DFT results

r²SCAN+rVV10 predicts that Rb2NaAgTi2O6 (C2, monoclinic) has a calculated electronic band gap of 2.78 eV.

rev-vdW-DF2 gives a sheet of Sb2Se2Te (+1.5% in-plane biaxial strain) a calculated electronic band gap of 0.63 eV.

WC gives AgCuPdSn (Pm) (+2.4% biaxial strain in the (100) plane) a calculated electronic band gap of 0.00 eV.

HSE06@PBE gives MgHgS2 (P-4m2, tetragonal) (under biaxial strain of -2.4% in the (001) plane) a calculated electronic band gap of 2.12 eV.

HSE06 hybrid DFT gives Ba2TiPbO6 (P4/mmm, tetragonal) a calculated electronic band gap of 1.95 eV.

DFT (PBEsol) gives alumina (R3m, rhombohedral) a calculated electronic band gap of 4.07 eV. Experimentally, Al2O3 (α (sapphire), R-3c) has a band gap of 8.8 eV.

DFT-LDA gives Co2Pd2SiGe (P3m1, trigonal) (-2.25% [0001] uniaxial strain) a calculated electronic band gap of 0.00 eV.

DFT (PBE) predicts that Ru5Pt3Ag2 (Cmmm, orthorhombic) (-3% [100] uniaxial strain) has a calculated electronic band gap of 0.00 eV.

DFT (PBE) predicts that Hf3Fe6Sn2C (P-3m1, trigonal) has a calculated electronic band gap of 0.00 eV.

HSEsol gives TiWO5 (Pmc2_1, orthorhombic) a calculated electronic band gap of 3.57 eV.

RPBE predicts that Ru4Ir (Cm, monoclinic) has a calculated electronic band gap of 0.00 eV.

rev-vdW-DF2 gives manganese phosphorus trisulfide (C2/m, monoclinic) (-1.5% [100] uniaxial strain) a calculated electronic band gap of 0.94 eV. In the lab, unstrained MnPS3 (monoclinic, C2/m) shows a band gap of 3.0 eV.